First-principles data

tin arsenide Sn4As3 (#166), (10-11) facet, film thickness 7.2 Å
functional: DFT-PBE
mean distance to the nearest neighbour: 2.779 Å
distance between the film's outermost nuclei: 5.983 Å
shortest distance between two atoms: 2.722 Å

WC-type NbN (P-6m2), neutral C interstitial, 36-atom cell, Nb-rich
functional: PET-OMat-S (machine-learned potential)
formation energy: 5.01 eV

Ru-Rh-Co-Al compound RuRhCoAl3 (#38), neutral Al monovacancy (V_Al) (next to 6 Al, 2 Co, 2 Rh and 4 Ru), 24-site supercell
functional: DFT-PBEsol
mean outward shift of the defect site's first shell of neighbours: -0.020 Å
largest shift of a host atom: 0.076 Å

caesium chloride, (110) thin film, ~14 Å thick, outermost Cl replaced by F
functional: DFT (LDA)
ionization potential: 4.06 eV